First-principles data

DFT (r2SCAN) gives BaLu2O4 (space group Cmcm) (at 600 K) a median free path of the heat carriers of 12 nm, a κ-weighted median phonon speed of 2.4 km s⁻¹ and a κ-weighted median phonon relaxation time of 4.2 ps.
DFT (r2SCAN) gives B<sub>4</sub>GeO<sub>7</sub> (space group Pmn2<sub>1</sub>) (at 600 K) a median free path of the heat carriers of 24 nm, a κ-weighted median phonon speed of 4.5 km s⁻¹ and a κ-weighted median phonon relaxation time of 5.6 ps.
DFT (r2SCAN) gives SrLa<sub>2</sub>O<sub>4</sub> (strontium lanthanum oxide) (space group Fd-3m) (at 300 K) a median free path of the heat carriers of 98 nm, a κ-weighted median phonon speed of 2.5 km s⁻¹ and a κ-weighted median phonon relaxation time of 37 ps.
DFT (r2SCAN) gives O<sub>4</sub>Pr<sub>4</sub>Se<sub>3</sub> (space group Amm2) (at 300 K) a median free path of the heat carriers of 22 nm, a κ-weighted median phonon speed of 2.2 km s⁻¹ and a κ-weighted median phonon relaxation time of 11 ps.
DFT (r2SCAN) predicts that MgPdF<sub>6</sub> (magnesium palladium fluoride) (space group R-3) (at 600 K) has a median free path of the heat carriers of 17 nm, a κ-weighted median phonon speed of 3.1 km s⁻¹ and a κ-weighted median phonon relaxation time of 5.1 ps.
DFT (r2SCAN) gives ZnGa2O4 (space group Imma) (at 300 K) a median free path of the heat carriers of 190 nm, a κ-weighted median phonon speed of 4.0 km s⁻¹ and a κ-weighted median phonon relaxation time of 39 ps.
DFT (r2SCAN) gives CuAu-ordered GaAs<sub>0.5</sub>P<sub>0.5</sub> (at 300 K) a median free path of the heat carriers of 410 nm, a κ-weighted median phonon speed of 2.9 km s⁻¹ and a κ-weighted median phonon relaxation time of 110 ps.
r2SCAN+U predicts that Fe2BP3O12 (space group P63/m) (at 300 K) has a median free path of the heat carriers of 69 nm, a κ-weighted median phonon speed of 4.0 km s⁻¹ and a κ-weighted median phonon relaxation time of 19 ps.
DFT (r2SCAN) gives double perovskite lanthanum magnesium titanate (at 600 K) a median free path of the heat carriers of 27 nm, a κ-weighted median phonon speed of 3.3 km s⁻¹ and a κ-weighted median phonon relaxation time of 6.8 ps.
DFT (r2SCAN) gives Rb10SrSn12 (space group I-43m) (at 300 K) a median free path of the heat carriers of 30 nm, a κ-weighted median phonon speed of 1.3 km s⁻¹ and a κ-weighted median phonon relaxation time of 21 ps.
DFT (r2SCAN) gives AgCuF6 (space group P312) (at 300 K) a median free path of the heat carriers of 37 nm, a κ-weighted median phonon speed of 2.7 km s⁻¹ and a κ-weighted median phonon relaxation time of 12 ps.
DFT (r2SCAN) gives B3 beryllium sulfide (at 600 K) a median free path of the heat carriers of 56 nm, a κ-weighted median phonon speed of 4.9 km s⁻¹ and a κ-weighted median phonon relaxation time of 10 ps.
DFT (r2SCAN) predicts that Li<sub>2</sub>Ag<sub>2</sub>TiS<sub>4</sub> (lithium silver titanium sulfide) (space group I-42m) (at 300 K) has a median free path of the heat carriers of 72 nm, a κ-weighted median phonon speed of 1.9 km s⁻¹ and a κ-weighted median phonon relaxation time of 31 ps.
r2SCAN+rVV10 predicts that RbFe<sub>2</sub>Se<sub>3</sub> (rubidium iron selenide) (space group Cmcm) (at 300 K) has a median free path of the heat carriers of 6.6 nm, a κ-weighted median phonon speed of 1.4 km s⁻¹ and a κ-weighted median phonon relaxation time of 4.4 ps.
DFT (r2SCAN) predicts that 2H delafossite copper gallium oxide (at 300 K) has a median free path of the heat carriers of 150 nm, a κ-weighted median phonon speed of 3.8 km s⁻¹ and a κ-weighted median phonon relaxation time of 31 ps.
r2SCAN+U gives double perovskite lanthanum cobalt manganite (space group P2<sub>1</sub>/c) (at 300 K) a median free path of the heat carriers of 39 nm, a κ-weighted median phonon speed of 3.0 km s⁻¹ and a κ-weighted median phonon relaxation time of 12 ps.
r2SCAN+rVV10 gives KPrS<sub>4</sub>Si (space group P2<sub>1</sub>) (at 600 K) a median free path of the heat carriers of 6.4 nm, a κ-weighted median phonon speed of 2.0 km s⁻¹ and a κ-weighted median phonon relaxation time of 3.0 ps.
DFT (r2SCAN) predicts that hcp silver (at 300 K) has a median free path of the heat carriers of 4.9 nm, a κ-weighted median phonon speed of 1.7 km s⁻¹ and a κ-weighted median phonon relaxation time of 2.4 ps.
DFT (r2SCAN) predicts that Rb<sub>2</sub>Zn<sub>3</sub>S<sub>4</sub> (rubidium zinc sulfide) (space group Ibam) (at 300 K) has a median free path of the heat carriers of 15 nm, a κ-weighted median phonon speed of 1.9 km s⁻¹ and a κ-weighted median phonon relaxation time of 7.8 ps.
DFT (r2SCAN) gives ordered Mg<sub>0.2</sub>Zn<sub>0.8</sub>Se (space group P3m1) (at 300 K) a median free path of the heat carriers of 84 nm, a κ-weighted median phonon speed of 2.1 km s⁻¹ and a κ-weighted median phonon relaxation time of 42 ps.
DFT (r2SCAN) predicts that Na<sub>2</sub>Cr<sub>2</sub>TiS<sub>6</sub> (sodium chromium titanium sulfide) (space group C2/m) (at 600 K) has a median free path of the heat carriers of 6.9 nm, a κ-weighted median phonon speed of 3.0 km s⁻¹ and a κ-weighted median phonon relaxation time of 2.3 ps.
DFT (r2SCAN) predicts that Co2GeS4 (space group Fd-3m) (at 300 K) has a median free path of the heat carriers of 13 nm, a κ-weighted median phonon speed of 2.7 km s⁻¹ and a κ-weighted median phonon relaxation time of 5.1 ps.
r2SCAN+rVV10 gives Zn<sub>2</sub>SnSe<sub>4</sub> (zinc tin selenide) (space group I-4) (at 600 K) a median free path of the heat carriers of 34 nm, a κ-weighted median phonon speed of 2.0 km s⁻¹ and a κ-weighted median phonon relaxation time of 16 ps.
r2SCAN+rVV10 gives AgMg2AlTe4 (space group I-42m) (at 300 K) a median free path of the heat carriers of 96 nm, a κ-weighted median phonon speed of 1.7 km s⁻¹ and a κ-weighted median phonon relaxation time of 48 ps.
DFT (r2SCAN) predicts that Na2AlSi3O8(OH) (space group P-1) (at 300 K) has a median free path of the heat carriers of 11 nm, a κ-weighted median phonon speed of 3.0 km s⁻¹ and a κ-weighted median phonon relaxation time of 3.6 ps.
r2SCAN+rVV10 gives Mg2In2Se5 (space group P-3m1) (at 300 K) a median free path of the heat carriers of 33 nm, a κ-weighted median phonon speed of 1.8 km s⁻¹ and a κ-weighted median phonon relaxation time of 17 ps.
DFT (r2SCAN) predicts that Ba2CuWO6 (space group I4/mmm) (at 600 K) has a median free path of the heat carriers of 7.2 nm, a κ-weighted median phonon speed of 2.6 km s⁻¹ and a κ-weighted median phonon relaxation time of 3.0 ps.
r2SCAN+rVV10 predicts that Ba<sub>2</sub>YS<sub>3</sub> (barium yttrium sulfide) (space group C2/m) (at 300 K) has a median free path of the heat carriers of 68 nm, a κ-weighted median phonon speed of 2.3 km s⁻¹ and a κ-weighted median phonon relaxation time of 27 ps.
r2SCAN+rVV10 gives Rb<sub>3</sub>Sc<sub>3</sub>HfSe<sub>8</sub> (rubidium scandium hafnium selenide) (space group R-3m) (at 300 K) a median free path of the heat carriers of 23 nm, a κ-weighted median phonon speed of 2.1 km s⁻¹ and a κ-weighted median phonon relaxation time of 10 ps.
DFT (r2SCAN) gives strontium pyroborate (Sr<sub>2</sub>B<sub>2</sub>O<sub>5</sub>) (space group P2<sub>1</sub>/c) (at 300 K) a median free path of the heat carriers of 27 nm, a κ-weighted median phonon speed of 2.8 km s⁻¹ and a κ-weighted median phonon relaxation time of 8.1 ps.
DFT (r2SCAN) predicts that GeN<sub>3</sub>P (space group P2<sub>1</sub>) (at 300 K) has a median free path of the heat carriers of 380 nm, a κ-weighted median phonon speed of 4.7 km s⁻¹ and a κ-weighted median phonon relaxation time of 69 ps.
r2SCAN+rVV10 gives ottemannite tin sesquisulfide (space group Pnma) (at 600 K) a median free path of the heat carriers of 6.3 nm, a κ-weighted median phonon speed of 1.8 km s⁻¹ and a κ-weighted median phonon relaxation time of 3.5 ps.